We ran DFT (r2SCAN) on an interstitial carbon atom in diniobium nitride in P-31m (most stable site, C replaces N and kicks it off its lattice site, C bonded to 6 Nb, displaced N off-lattice) and found that its lowest of the three local vibrational mode energies of C (host atoms fixed) is 76 meV, its C LVM energy (middle of 3 modes, fixed host) is 78 meV and its energy of the highest of the three local vibrational modes of C in a frozen host lattice is 80 meV.